Computed values

1. α-cristobalite SiO2(101) with 4.9 single silanols per nm², band of the Si-O stretch of OH bonded to Si (mixed with the bend of OH bonded to Si; motion of the slab's own bonds; the lower in wavenumber of 2 such; one mode per cell) at the reacting site after the step O-SiMe3* + BCl3 → O-BCl2* + SiMe3Cl (earlier: SiMe3(NMe2) binds at O-H and loses NMe2 as HNMe2), 1.6 nm² cell: r²SCAN+rVV10 (remark: such values missed their lab check in r2SCAN+rVV10; the product may have lower forms) vibrational frequency in the harmonic approximation 887 cm-1
2. otherwise H-terminated Si(110), band of the antisymmetric Sn-H stretch of SnH3 bonded to Si (one mode per cell) at the reacting site after the step SnH4(g) → SnH3* + H* (at two bonded surface atoms (bare Si and bare Si)), supercell cross-section 1.3 nm²: rev-vdW-DF2 (remark: the product may have lower forms) vibrational frequency in the harmonic approximation 1827 cm-1